Simulation summary

## CH2C(C)CH2 adsorbed on Ru(10-15)
rev-vdW-DF2 results
d$_{min}$(C–Ru), adsorbate C to surface Ru: 2.03 Å
d$_{max}$(C-C) within the adsorbate: 1.47 Å
C–H bond distance in the adsorbate: 1.10 Å